RuNi3 (space group No. 59), (001) slab, thickness t = 8.6 Å / DFT-LDA / D(E) averaged from about 0.2 eV below to about 0.2 eV above E_F: 2.084 states/eV per atom
2H delafossite CuAlO2, neutral Cu antisite on the Al site, 32-atom supercell / DFT (PBEsol) (remark: doubtful: the moment doesn't fit the electron count, so bands are partly filled on this k-mesh) / net spin magnetisation per cell: 1.534 μB / maximum atom-resolved spin moment: 0.679 μB